First-principles data

When Ba₃Ti₃O₈ (C2/m, no. 12) (uniaxial strain ∥ [100]: -2%) is calculated with DFT-PBE, the volume per atom is 14.2 Å3/atom.
When La₂GeSiO₇ (Cm, no. 8) is calculated with AM05, the calculated energy band gap is 4.31 eV.